Simulation summary

orthorhombic Ag4Al in Immm, No. 71 by DFT (PBEsol) (remark: without LO-TO splitting) -> highest optical phonon frequency at Γ 216 1/cm
trigonal HgZn3Se2Te2 in P3m1, No. 156, [11-20] axis strained uniaxially by +1.5% by N12 -> volume 27.2 Å^3/atom
orthorhombic CdHg3Se2Te2 in Cmm2, No. 35 by mBJ -> m_e* 0.04 m_0
tetragonal La3Zn2Ga in P4/mmm, No. 123, biaxially strained by +1.5% in the (100) plane by DFT (PBEsol) -> mean density of states in a window of roughly ±0.2 eV centred on E_F 1.036 states/eV per atom, strain energy per atom 1.984 meV atom⁻¹, mean in-plane stress (negative in compression) 0.911 GPa
orthorhombic Sc2NiAs in Amm2, No. 38 by AM05 -> formation energy per atom -0.92 eV per atom
triclinic strontium hafnium selenide in P-1, No. 2 by optPBE-vdW (remark: doubtful) -> harmonic mean of the directional hole effective masses 0.419 m_0
monoclinic YZrP2 in C2/m, No. 12 by BEEF-vdW -> mean density of states in a window of roughly ±0.4 eV centred on E_F 0.383 states/eV per atom
tetragonal Sr2Y in I4/mmm, No. 139 by HISS (remark: doubtful: the average over energy may be far from the value at the Fermi level itself, and can even change the other way) -> mean density of states in a window of roughly ±0.2 eV centred on E_F 1.401 states/eV per atom
Ti3AsN in P63/mmc by DFT (PBEsol) -> volume 13.4 Å^3/atom
AlB3As4 in R3m by GFN1-xTB (tight binding) (remark: without LO-TO splitting) -> highest optical phonon frequency at Γ 674 1/cm
RbCsMgBrCl3 in I4mm by WC -> lowest zone-center optical phonon frequency (negative if imaginary) 47.96 1/cm
TiCuAl in P63/mmc by EAM (force field) (remark: doubtful: it relaxed to a cell whose proportions differ from the given one's by over 8%) -> volume 15.8 Å^3/atom
tetragonal CaPtSn in P4/nmm, No. 129 by DFT (PBEsol) -> volume 23.8 Å^3/atom
monoclinic Cd3Sn3Bi2AsSb3 in Cm, No. 8 by HSE06 hybrid DFT -> formation energy per atom -0.01 eV per atom
rhombohedral ordered AlP0.6Sb0.4 in R3m, No. 160, (10-10) in-plane biaxial strain of -4.5%, no out-of-plane cell relaxation by r²SCAN+D3(BJ) -> strain energy per atom 59.03 meV atom⁻¹, mean in-plane stress (negative in compression) -9.561 GPa
tetragonal ordered SnS0.2Se0.8 in I4/mmm, No. 139 by DFT (PBEsol) -> theoretical bandgap 0.00 eV
tetragonal K2PbF2Cl2 in I4/mmm, No. 139 by HSE06+BSE -> binding energy of the lowest zero-momentum exciton 0.778 eV, lowest optically allowed excitonic transition energy 3.724 eV, refractive index at 589 nm including excitonic effects 1.892
NiCuAl2 in I-4m2 by HSE06 hybrid DFT -> lowest zone-center optical phonon frequency (negative if imaginary) 164.5 1/cm
orthorhombic CoMo3 in Immm, No. 71, +1% axial strain along [001] at fixed cross-section by DFT (PBEsol) -> theoretical bandgap 0.00 eV
trigonal NaGaAsH in P3m1, No. 156 by PET-OMAD-S (machine-learned potential) -> lowest zone-center optical phonon frequency (negative if imaginary) 116.5 1/cm
tetragonal TiTa2Ir in P42/mmc, No. 131 by TASK -> theoretical bandgap 0.00 eV
B2PSb in R3m, +4.5% biaxial strain in the (11-20) plane, other dimensions held by DFT (PBEsol) (remark: doubtful: the gap is so narrow that the bands may be crossed or inverted) -> theoretical bandgap 0.06 eV
hexagonal molybdenum dinitride in P63/mmc, No. 194, [1-100] axis strained uniaxially by +2.4% by DFT-LDA -> strain energy per atom 7.764 meV atom⁻¹, uniaxial tensile stress (negative in compression) 11.06 GPa
CsLi2VO4 in I-42m by r2SCAN meta-GGA -> theoretical minimum direct energy gap 3.967 eV